Within r2SCAN on HSE06 geometries, Tc_Al in wurtzite aluminum nitride (charge -1, spin 5/2, about C3v symmetry, nucleus: N with 3 Al at 1.83 to 1.84 Å and 1 Tc at 2.15 Å, 2.15 Å from the atom with the most spin, mean of 3 alike) is found to have a ¹⁴N NQCC of 0.33 MHz and a spin-up minus spin-down electron count in the atom's Voronoi cell of 0.194 electrons.
Within r2SCAN on HSE06 geometries, Mn on Ga's site next to Sc on Ga's site in wurtzite GaN (P63mc) (charge +2, spin 1, about Cs symmetry, nucleus: N with 1 Mn at 1.80 Å and 3 Ga at 2.04 Å, 1.8 Å from the atom with the most spin, mean of 2 alike) is found to have a ¹⁴N NQCC of 0.94 MHz and a spin-up minus spin-down electron count in the atom's Voronoi cell of -0.019 electrons.